DFT results

1. dipotassium trisulfide (K<sub>2</sub>S<sub>3</sub>) [Cmc2<sub>1</sub>], +2.4% [100] uniaxial strain: MVS computed band gap 1.8 eV